Calculated properties

rev-vdW-DF2 run on Cl transfer from adsorbed SiCl₂F to the Si/Ti-terminated C54-TiSi₂(131) surface (unit cell with a < b < c) to give SiClF* and Cl* (remark: this method missed its lab check) finished: activation barrier from the adsorbed reactant = 0.07 eV
HSE06 ΔSCF on r²SCAN geometries run on amorphous In-Ga-Zn-O (In:Ga:Zn = 2:1:1), metal atom (of those within 4 Å) whose 1s level changes most at interstitial H (charge +1) (remark: not checked against measurements; a learned potential made the glass; some sites aren't minima in HSE06; some sites include a lasting rearrangement of the glass) finished: scatter (1σ) of the core-level Zn 2p binding-energy shift (over 7 sites where that is Zn) = 0.25 eV
r2SCAN run on wurtzite GaN (P6₃mc, #186), mercury incorporated on the gallium sublattice, net charge -1 e (remark: such values missed their lab check, which had only other elements) finished: initial-state Ga 2p binding-energy shift from the perfect crystal (mean over 11 atoms 3.2 Å from the defect's centre) = -0.48 eV
ωB97M-V//ωB97X-D3(BJ) run on gas-phase dissociation SiMe3(hfac)⁻ → SiMe2(hfac)⁻ + CH3, hfac: hexafluoroacetylacetonato (remark: not checked against measurements) finished: dissociation energy at 0 K = 1.43 eV
r²SCAN with HSE06 band edges run on InAl3P4 (P-43m), Au on Al's site, an ordered alloy finished: zero phonon line (electron capture at charge 0) = 1.37 eV, relaxation energy (electron capture at charge 0) = 0.17 eV, mean phonon energy (electron capture at charge 0) = 34 meV, lower bound on the Huang Rhys factor (electron capture at charge 0) = 5.1, classical barrier to nonradiative capture (electron capture at charge 0) = 2.08 eV, emission width at 300 K (electron capture at charge 0) = 0.24 eV
DLPNO-CCSD(T)/CBS//B3LYP-D4 plus ωB97M-V/SMD solvation run on the aqueous reaction S(O)2(OH)(OOH) + GeH4 → H2SO4 + GeH3(OH), undissociated molecules at 1 mol/L in pure water, no explicit solvent (remark: checked against only a few measurements) finished: Gibbs energy of reaction at 25 °C = -385.5 kJ/mol
HSE06 run on zinc-blende GaAs, complex formed by selenium incorporated on the arsenic sublattice and an arsenic monovacancy, total spin moment of 1 μB in the -1 charge state and 0 μB in the -2 charge state, with a metastable structure in the -1 charge state (remark: one charge is never the lowest (negative U); the same atoms are lower as another defect; it has rearranged away from the named sites; such barriers missed their lab check, and real ones can be far lower) finished: classical capture barrier from the configuration-coordinate curves (electron capture at charge -1) = 0.20 eV, Marcus capture barrier (electron capture at charge -1) = 0.49 eV, Marcus capture barrier (hole capture at charge -2) = 0.30 eV
r2SCAN run on amorphous GaZnO_x (Ga/Zn = 1/5), O atom (bonded to 1 Ga and 2 Zn; 3.77 Å from the defect) at interstitial H (charge +1; as a hydroxyl; nearest metals Ga at 2.4 Å, Zn at 2.4 Å, Zn at 2.5 Å, Ga at 2.6 Å and Zn at 2.7 Å) (remark: not checked against measurements; a learned potential made the glass; without the cell's charged background, about 0.2 eV higher per unit of positive charge; with the core hole its sign may differ) finished: initial-state O 1s binding-energy shift (relative to its element's mean in the defect-free film) = -0.12 eV, initial-state O 1s binding-energy shift (relative to the same atom without the defect) = 0.11 eV
ωB97M-V/SMD//B3LYP-D4 with 12 explicit outer waters run on [Sn(C₆H₆O₇)(H₂O)₂] (solvent: water), square pyramidal, singlet, ligand bound by 1 alcohol OH and 2 carboxyl O, protonated at carboxyl O and coordinated alcohol O; ligand, in any protonation state: citrate finished: total intrinsic atomic orbital charge on the outer waters = 0.00 e
r²SCAN+rVV10 run on hydrogenated a-SiC containing 42 atom % H (Si₄₀C₄₄H₆₀ supercell), reaction Si-CH3 + H2S → Si-SH + CH4 of one molecule with one Si-CH3 bond, attack at Si in 4-fold C coordination, breaking a typical 1.86 Å bond to C, which has 3 H and 1 Si nearest neighbors and bond angles of 107°, 113° and 114° with that bond (remark: barely checked against measurements; the glass is a bond-switching model; probably about 0.2 eV too low, to judge by coupled cluster on molecules; the highest of 2 saddles) finished: transition-state energy (relative to the free gas and the empty glass) = 2.60 eV, activation barrier (from the molecule's lowest state beside the bond) = 2.58 eV
harmonic transition-state theory on RPBE//rev-vdW-DF2 run on SiH₃Cl* → SiH₃* + Cl* on a NiSi(111) slab (Ni/Si-terminated) with a preadsorbed Cl coverage of 6.9 nm⁻², 1.16 nm² surface supercell (remark: the surface itself rearranges; the layer rearranges into a higher form than its reference, and a lower one may exist; DFT didn't follow the whole path; the reactant is unbound in this method, so this means little) finished: log10 of the forward rate constant in s⁻¹ (200 °C) = -13.9, log10 of the forward rate constant in s⁻¹ (300 °C) = -9.7, log10 of the forward rate constant in s⁻¹ (400 °C) = -6.8
HSE06 on r²SCAN geometries run on amorphous In-Ga-Zn-O (In:Ga:Zn = 1:2:1), Zn atom (bonded to 4 O; 3.69 Å from the defect) at an O vacancy holding one H (charge +1; as H on metal; the missing O was bonded to 1 In, 1 Ga and 1 Zn; nearest metals Zn at 2.0 Å, Ga at 2.0 Å, In at 2.9 Å, Ga at 3.1 Å and Ga at 3.2 Å) (remark: such values missed their lab check; a learned potential made the glass) finished: quadrupole coupling C_Q of ⁶⁷Zn = 45.4 MHz